First-principles data

We ran RPBE//rev-vdW-DF2 on the dissociation of adsorbed RuH2(PF3)3 into adsorbed RuH(PF3)3 and adsorbed H on the Ru/Si-terminated (110) surface of CsCl-type RuSi and found that its reaction barrier measured from the adsorbed reactant is 0.48 eV.
We ran PBEsol on r²SCAN geometries on W diffusion by exchange with a vacancy in hexagonal Hf (hafnium) (No. 194) (on Hf's site, paired with a vacancy of Hf) (remark: the same calculation in r2SCAN missed its lab check on differences between solutes) and found that its diffusion activation energy at the equilibrium vacancy concentration is 3.07 eV and its diffusion activation energy at constant vacancy concentration is 0.71 eV.